Q: What does RPBE give for phosphorus diffusion along the coincidence-site-lattice interface between iridium (111) and nitrogen-terminated TiN(111) (16:13 lattice match, 13.9° rotation, strains of 0.8% and 0.8% in TiN) (remark: the same calculation in r2SCAN missed its lab check; an idealized interface)?
A: The segregation energy relative to the most stable site in bulk Ir (negative = favourable) is -2.44 eV.

Q: What does HSE06 on r²SCAN+rVV10 geometries give for potassium- and Ta-codoped perovskite CaTiO3 (1 K for Ca, 1 Ta for Ti, 8 f.u.) (single quasirandom configuration, fully relaxed at zero pressure) (remark: not checked against measurements; the perovskite cell's tilts and polarity may come from its cation order)?
A: The total energy minus the combined energy of 0.875 CaTiO3 and 0.125 KTaO3, each in the perovskite structure is 79.5 meV per formula unit.

Q: What does dielectric-dependent r²SCAN hybrid on r²SCAN geometries give for interstitial hydrogen at an a-type threading edge dislocation (TED) in AlN (#186) (Burgers vector 1/3⟨11-20⟩, line along [0001], glide plane (1-100), core structure: 4 ring, one defect per 10.0 Å of line) (remark: the same calculation in r2SCAN missed its lab check in Si; the clean core has a lower form, which was corrected for; the core shifts or is rebuilt, so it depends on the defects' spacing)?
A: The segregation energy to the dislocation for charge state +1, sign chosen so that positive means attraction is 2.24 eV.

Task: estimate the rev-vdW-DF2 result for Ir(CO)3(ads) on CH3C-precovered Ir(111) with a CH3C areal density of 6.2 × 10^14 cm⁻² (A = 1.61 nm²) (remark: this method missed its lab check on clean surfaces).
Answer: formation energy (reference phases: Ir(s), CH4(g), H2O(g), H2(g)) 4.47 eV